{"formula": "bare Ru(0001)", "case": "full inhibitor layer of 1-octanethiol (bound by OctSH → C8H17S* + ½ H2), 1.57 nm² cell, 5.7 molecules per nm²", "xc": "r2SCAN+rVV10", "average length of the S–Ru bonds anchoring the molecules to the surface [angstrom]": 2.38, "mean net Bader charge of the largest adsorbed fragment per molecule [e]": -0.35, "Δμz of the cell relative to the uninhibited surface, with z along the outward normal and positive meaning positive end outward [e Å]": 2.07}